[HSE06] 2H-MoSe2, Cu replacing Mo (CuMo): d_min(Cu–Se), q = 0 = 2.33 Å, off-center distance of the Cu dopant, charge state 0 = 0.51 Å, d_min(Cu–Se), q = -1 = 2.33 Å, off-center distance of the Cu dopant, charge state -1 = 0.51 Å, d_min(Cu–Se), q = -2 = 2.39 Å, off-center distance of the Cu dopant, charge state -2 = 0.53 Å
[HSE06] cristobalite-like GeSe2 (space group I-42d), Cu replacing Ge (CuGe): d_min(Cu–Se), q = +3 = 2.44 Å, off-center distance of the Cu dopant, charge state +3 = 2.47 Å, d_min(Cu–Se), q = +1 = 2.35 Å, off-center distance of the Cu dopant, charge state +1 = 1.95 Å, d_min(Cu–Se), q = 0 = 2.28 Å, off-center distance of the Cu dopant, charge state 0 = 1.05 Å